Computed values

r²SCAN gives CsK2Au3 in P4/mmm, no. 123 a calculated least direct gap with spin-orbit coupling of 1.10 eV.

r2SCAN+rVV10 shifted to the HSE06 gap predicts that NaTl2F3 in Immm, no. 71 has a refractive index at 589 nm (along a) of 2.54, a refractive index at 589 nm (along b) of 2.18 and a refractive index at 589 nm (along c) of 2.01.

r2SCAN+U+rVV10 predicts that Ge2WF8 in P-1, no. 2 has a nearest neighbours (Ge–F) of 1.87 Å and a nearest neighbours (W–F) of 1.92 Å.

r2SCAN+rVV10 predicts that GaSbCl6 in P21/c, no. 14 has an electron mass (at 7° from a) of 6.6 m_e, an electron mass (along b) of 6.7 m_e and an electron mass (at 7° from the normal to the ab plane) of 14 m_e.

r²SCAN gives Y4Fe4Al in C2/m, no. 12 a nearest neighbours (Fe–Fe) of 2.33 Å, a nearest neighbours (Fe–Al) of 2.53 Å and a nearest neighbours (Y–Fe) of 2.96 Å.

HSE gives CrTa2O5N in Pmn21, no. 31 a calculated least direct gap of 3.31 eV and a calculated band gap with spin-orbit coupling of 3.20 eV.

r²SCAN gives La3NiPt in C2/m, no. 12 a states at the Fermi level per eV per atom of its element (La 5d) of 0.97, a states at the Fermi level per eV per atom of its element (La 4f) of 0.10, a states at the Fermi level per eV per atom of its element (Ni 3d) of 0.35 and a states at the Fermi level per eV per atom of its element (Pt 5d) of 0.15.

r²SCAN predicts that Pd6CuGa in P4/mmm, no. 123 has a states at the Fermi level per eV per atom of its element (Pd 4d) of 1.06, a states at the Fermi level per eV per atom of its element (Cu 3d) of 0.24, a states at the Fermi level per eV per atom of its element (Ga 4s) of 0.18 and a states at the Fermi level per eV per atom of its element (Ga 4p) of 0.18.

r²SCAN predicts that BiTiBO5 in C2/c has an electron density of states mass of 5.8 m_e, an effective density of conduction states at 300 K of 3.5e+20 per cm³, a distance to the next conduction band of 0.15 eV, a hole mass of 1.1 m_e, a hole density of states mass of 1.2 m_e and an effective density of valence states at 300 K of 3.3e+19 per cm³.

r2SCAN+U predicts that Ba2AgCo3F12 in C2/m has a hole mass (at 24° from the normal to the ab plane) of 17 m_e and a hole mass (along b) of 39 m_e.

r2SCAN+U predicts that Ni3(SeO3)3·H2O in P-1, no. 2 has an electron density of states mass of 13 m_e, an effective density of conduction states at 300 K of 1.2e+21 per cm³, a distance to the next conduction band of its spin of 0.00 eV, a hole mass of 25 m_e, a hole density of states mass of 11 m_e and an effective density of valence states at 300 K of 9.3e+20 per cm³.

r2SCAN+U predicts that GaCrNbO6 in P42nm, no. 102 has a mean spins with what they induce (Cr) of 2 μB.